First-principles data

- V [Fd-3m]: PBEsol mean density of states in a window of roughly ±0.2 eV centred on E_F 1.394 states/eV per atom
- Nb6VPd [I4/mmm], Ni substituting for Pd, 1 in 4: r2SCAN mean density of states in a window of roughly ±0.4 eV centred on E_F 1.018 states/eV per atom